{"formula": "Si3N4(0001) (β phase, NH2: 6.0 nm⁻², NH: 6.0 nm⁻²)", "case": "Hf atom (in a molecule with no bond to the surface; bonded to O and 11 C) of intact adsorbed Hf(MeCp)2Me(OMe), coverage 0.67 per nm²", "xc": "r2SCAN+rVV10", "hafnium–oxygen bond length [Å]": 1.93, "length of the shortest hafnium–carbon bond [Å]": 2.25, "d_max(Hf–C) [Å]": 2.56, "Δz above the uppermost heavy atom of the adsorbate-free surface [Å]": 4.0}
{"formula": "tetragonal Al2SbAs", "sg": "P-4m2", "case": "Hf_Al center, an ordered alloy", "xc": "r2SCAN+rVV10 with HSE06 band edges + a polaron self-interaction correction", "remark": "spin-orbit coupling matters here, and is left out; less sure for a partly filled d or f shell; this method missed its lab check", "transition level ε(+1/0) measured from the VBM [eV]": 1.13, "transition level ε(+1/0) measured down from the CBM [eV]": 0.20}
{"formula": "polar o-phase of Hf0.5Zr0.5O2 (Pca2₁)", "case": "(101) film at +1% biaxial strain, one quasi-random Hf16Zr16O64 cell, uniform polarization reversal through the tetragonal structure", "xc": "r2SCAN+rVV10", "V/N_cation at the transition state [Å³]": 33.69, "calculated energy gap (at the transition state) [eV]": 4.82}
{"formula": "wurtzite GaN", "sg": "P63mc", "case": "Li on Ga's site next to S on N's site, net spin 2 μB at charge +1 and 1 μB at charge 0", "xc": "DD-r2SCAN", "remark": "from an extrapolated curve; such values missed their lab check", "E_rel (q = +1, from the q = 0 geometry) [eV]": 0.63, "Huang-Rhys parameter for charge state +1, from the relaxed geometry of charge state 0": 16}
{"formula": "(0001)-oriented wurtzite ZnO between short-circuited (110)-oriented MoSi2 electrodes", "case": "8 cation planes thick, tetragonal MoSi2 strained to fit the film, abrupt single-domain model", "xc": "r2SCAN+rVV10", "remark": "not checked against measurements; the electrode is strained by up to 5.6%; carriers spilled into the film in r2SCAN+rVV10, so barriers and fields reflect a pinned band edge, not the interface", "electric field in the film perpendicular to the interfaces (positive in the polarisation direction) [MV/cm]": 5.0}
{"formula": "gaseous CH2BrI", "case": "name: bromoiodomethane", "xc": "binary-encounter-Bethe (BEB) theory on G0W0 levels//ωB97X-D3(BJ)", "remark": "not checked against measurements", "electron energy at which the ionization cross section peaks [eV]": 60}
{"formula": "amorphous oxide of In and Zn in the atomic ratio 1:2", "case": "In atom (with a share of the trapped electrons; neighbours O at 2.10, 2.15 and 2.34 Å; nearest metal In at 2.91 Å; 3.73 Å from the defect) at interstitial H (charge -1; as a hydroxyl; nearest metals Zn at 2.4 Å, In at 2.5 Å, Zn at 2.6 Å, In at 2.7 Å and Zn at 2.7 Å)", "xc": "HSE06 on r2SCAN geometries", "remark": "such values missed their lab check, which had only other elements; a learned potential made the glass; it may ionize in a larger cell; metals trap two of the electrons, and in HSE06 such forms are almost never as stable as charge +1", "quadrupole coupling constant C_Q of ¹¹⁵In [MHz]": 329, "electric-field-gradient (EFG) asymmetry η": 0.53}
{"formula": "amorphous In-Ga-Zn oxide (In:Ga:Zn = 1:4:1)", "case": "O atom (neighbours Ga at 1.84 Å (which has 4 O), Ga at 1.85 Å (3 O), Zn at 1.97 Å (4 O); 3.04 Å from the defect) at an O vacancy with one H 4.3 Å away (charge 0; as H on metal; the missing O was bonded to 3 Ga; the metals nearest to the vacant site are Ga at 1.7 Å, Zn at 2.0 Å, In at 2.1 Å, Ga at 3.1 Å and Zn at 3.4 Å)", "xc": "LAK on r2SCAN geometries", "remark": "a learned potential made the glass; this form is never the stable one in HSE06", "s-projected atomic spin population (PAW sphere) [electrons]": 0.006, "on-site p spin magnetisation within the PAW radius [electrons]": 0.078}
{"formula": "polar orthorhombic (Pca21) Hf0.5Zr0.5O2 with Zn on 3.12% of the cation sites and compensating vacancies on 1.56% of the O sites", "case": "(001) film at +2% biaxial strain, one quasi-random Zr16Hf15ZnO63 cell, uniform polarization reversal with oxygen crossing the cation planes, through Pbcm", "xc": "DFT-PBEsol", "remark": "not checked against measurements", "barrier height for polarization switching [meV per formula unit]": 150.2, "energy difference between the reversed and initial states at fixed dopant positions [meV per formula unit]": 0.5, "spontaneous polarization Ps (half the switched charge along c) [μC/cm²]": 69.2}
{"formula": "bare C54-TiSi2(001)", "case": "surface Si atom (bonded to 2 Si and 4 Ti, and to Si of the adsorbate; 0.1 Å above the adsorbate-free surface's top heavy atom) beside intact adsorbed Si(OEt)4, coverage 0.64 per nm²", "xc": "r2SCAN on r2SCAN+rVV10 geometries", "remark": "the thin slab distorts; the surface is metastable, as it has a lower form", "Bader effective charge of silicon in the ground state [e]": -0.43, "Bader charge of Si with the core hole (hole charge included) [e]": -1.14}
{"formula": "4H-SiC", "sg": "P63mc", "case": "Be on Si's site next to interstitial F, 4H polytype, charge 0, Cs symmetry", "xc": "DFT-r2SCAN", "fluorine–carbon bond distance in the defect center [Å]": 1.506, "beryllium–fluorine bond distance in the defect center [Å]": 1.518, "total spin magnetic moment [μ_B]": 1}
{"formula": "hexagonal vanadium aluminum carbide (V2AlC)", "sg": "P63/mmc", "case": "Sb_C center", "xc": "DFT-r2SCAN", "magnetic moment on the Sb atom [μ_B]": 0, "defect relaxation volume [Å³]": 25.2, "minimum Sb-V distance [Å]": 2.37, "minimum Sb-C distance [Å]": 2.92}
{"formula": "α-cristobalite SiO2(101) with a surface chlorine density of 4.9 nm⁻²", "case": "etch step (*O)SiCl3 + HCl(g) → *OH + SiCl4(g) (HCl breaking the last Si-O back bond; once the site has reacted with 2 HCl), 1.63 nm² cell", "xc": "transition-state theory on HSE06-D3(BJ)//r2SCAN+rVV10 with a CCSD(T) cluster correction", "remark": "r2SCAN+rVV10 missed its lab check on barriers", "log10 of the reaction rate per free site in s⁻¹ from the gas phase at 1 Torr and 25 °C": -23.3, "log10 of the reaction rate per free site in s⁻¹ from the gas phase at 1 Torr and 250 °C": -12.4, "log10 of the reaction rate per free site in s⁻¹ from the gas phase at 1 Torr and 600 °C": -6.6, "log₁₀ of the surface reaction rate constant k (s⁻¹) from the adsorbed state at 25 °C": -17.7, "log₁₀ of the surface reaction rate constant k (s⁻¹) from the adsorbed state at 250 °C": -5.7}
{"formula": "near-interface Ge vacancy in a pseudomorphic Si0.5Ge0.5/Si(001) heterostructure", "case": "7.7 Å into the Si0.5Ge0.5 from interface 1, at a site bonded to 3 Ge + 1 Si", "xc": "HISS", "remark": "one site in one model; a nearby site is lower; a lower state of another sort isn't counted; the same calculation in HSE06 missed its lab check", "effective U for charge state 0 [eV]": 0.65}
{"formula": "Ni at the coincidence interface of Mo(110) with Ta-terminated WC-type TaN(0001)", "case": "one solute atom per 1.05 nm², matched at 15:14 surface cells, rotated by 0.4°, TaN strained by 1.4% and -0.7%", "xc": "DFT-PBEsol", "remark": "the same calculation in r2SCAN missed its lab check; an idealized interface, with no sites tried inside the TaN", "solute-induced change in the work of separation per solute atom in the Rice-Wang model, solute on the Mo side after fracture (negative = embrittling) [eV]": -0.32}
{"formula": "the reaction SiI2N(C(CH3)(NCH3))(CH3)* → Me-amd* + SiI2* on Ni/Si-terminated NiSi(010) (axes b < a < c)", "case": "Me-amd: N,N'-dimethylacetamidinate", "xc": "harmonic transition-state theory on rev-vdW-DF2", "remark": "this method missed its lab check on barriers", "200 °C forward rate constant, log10(k/s⁻¹)": 3.0, "300 °C forward rate constant, log10(k/s⁻¹)": 4.8, "400 °C forward rate constant, log10(k/s⁻¹)": 6.1, "log10(k_rev/s⁻¹) at 300 °C, per site at unit coverages": -3.2}
{"formula": "HfSiO4", "sg": "I41/amd", "case": "vacancy of O next to interstitial H, charge -1", "xc": "DFT-r2SCAN", "remark": "such values missed their lab check", "initial-state ΔBE(O 1s) vs. defect-free crystal (single atom at r = 4.1 Å from defect center) [eV]": -0.68}
{"formula": "CH3CH2I* dissociation to CH2CH2I* and H* on Ru(0001) with 1.9 preadsorbed methylcyclopentadienyl groups per nm²", "case": "1.59 nm² cell", "xc": "harmonic transition-state theory on r2SCAN+rVV10//rev-vdW-DF2", "remark": "the same calculation in rev-vdW-DF2 missed its lab check on clean surfaces' barriers; an adsorbed state may be short-lived; the saddle is mainly another motion than the bond's breaking; further bonds break past the saddle", "log10(k_rev/s⁻¹) at 300 °C, per site at unit coverages": 12.6}
{"formula": "amorphous Si2N2O with 1.7 NH2, 3.4 OH and 3.4 NH per nm²", "case": "Hf atom (bonded to 4 F, and to 2 N of the surface) of intact adsorbed HfF4, coverage 0.85 per nm²", "xc": "r2SCAN ΔSCF on r2SCAN+rVV10 geometries", "remark": "its lab check passed, but had no case like this; one small patch, and a learned potential made the glass; the surface is metastable, as it has a lower form; its calibration, in a metal, may not carry over; less sure for a transition metal in a compound", "Hf 4f7/2 BE (vs. E_vac of the adsorbate-free surface, one-point calibration to experiment) [eV]": 22.28}
{"formula": "GeO2 on Ge(001)", "case": "O atom (bonded to 2 Ge at 1.77 Å with an angle of 125°; 3.9 Å from the defect's centre; 5.0 Å into the amorphous GeO2 from the interface) at a Ge dangling bond (backed by three O) (charge 0; spin moment 1 μB; 3.6 Å into the amorphous GeO2 from the interface) in a stack", "xc": "DFT-HSE06", "remark": "one small model of the interface", "ground-state IAO charge of O [e]": -0.83}
{"formula": "non-crystalline InGaZnO4", "case": "Ga atom (with a share of the trapped electrons; neighbours O at 1.84, 1.91 and 1.91 Å; nearest metal In at 2.64 Å; 1.71 Å from the defect) at an O vacancy with one H 2.2 Å away (charge -1; as H on metal; the missing O was bonded to 1 In, 1 Ga and 1 Zn; the metals nearest to the vacant site are In at 1.6 Å, Ga at 1.7 Å, Zn at 2.5 Å, Zn at 2.7 Å and Ga at 3.7 Å)", "xc": "LAK ΔSCF on r2SCAN geometries", "remark": "not checked against measurements; a learned potential made the glass; metals trap two of the electrons, and in HSE06 such forms are almost never as stable as charge +1; without the cell's charged background, about 0.2 eV higher per unit of positive charge", "Ga 2p binding energy relative to the average for gallium in the defect-free film [eV]": -0.16}
{"formula": "pristine Cu(111) after an uptake of 6.1 O atoms nm⁻²", "case": "recoil ejection of CuO from the surface, kick along the outward normal to the group CuO as a whole with ligands that it shared with its neighbours, which has 9 Cu-Cu and 2 O-Cu bonds to the surface and whose Cu lies 1.13 Å below the highest atom, 0.66 nm² cell at 0 K, one trajectory after a recoil of 7.654 eV", "xc": "r2SCAN molecular dynamics", "upward displacement of the CuO after 125.3 fs [Å]": 3.52, "upward displacement of the CuO after 165.8 fs [Å]": 4.00}
{"formula": "diamond cubic Si", "sg": "Fd-3m", "case": "Ag on Si's site, charge +1, spin 1, about Cs symmetry, nucleus: Ag with 4 Si at 2.47 to 2.54 Å, part of the defect, 2.49 Å from the atom with the most spin", "xc": "r2SCAN on HSE06 geometries", "remark": "transition-metal guests' couplings missed their lab check; the ground state is unsure; the orbital term is left out, and may be large", "axial component b of the ¹⁰⁷Ag hyperfine tensor (A∥ = A_iso + 2b) [MHz]": 8.14}
{"formula": "O-deficient site (V_O) with added F close to the a-Al2O3/a-SiO2 interface", "case": "2.6 Å into the amorphous Al2O3 from interface 1", "xc": "HISS", "remark": "one site in one model; includes a wider rearrangement of the stack; not checked against measurements", "binding energy of F relative to a free F atom (positive if bound), charge state -1 before and after binding [eV]": 7.34, "binding energy of F relative to a free F atom (positive if bound), Fermi level at the CBM of amorphous Al2O3 [eV]": 6.68}